Simulation summary

RPBE//rev-vdW-DF2 gives H2 adsorbed on Mo(321) precovered with 7.2 Cl per nm² (1.11 nm² cell) (remark: the same calculation in rev-vdW-DF2 missed its lab check on clean surfaces) an adsorption energy (negative values indicate binding) of -0.05 eV.

DFT-r2SCAN predicts that the (103)[010] symmetric tilt grain boundary in C11b MoSi2 (pulled along its normal at 0 K with the lateral lattice held, 36-site bicrystal 3.2 Å across at its narrowest with boundaries 12 Å apart, 450 eV cutoff, strain counted from the clean bicrystal's length, tension positive) has a normal stress under 0% tensile strain of -0.1 GPa, a normal stress under 3% tensile strain of 12.7 GPa, a normal stress under 6% tensile strain of 22.3 GPa, a normal stress under 9% tensile strain of 28.3 GPa, a normal stress under 12% tensile strain of 32.2 GPa and a normal stress under 13.5% tensile strain of 33.6 GPa.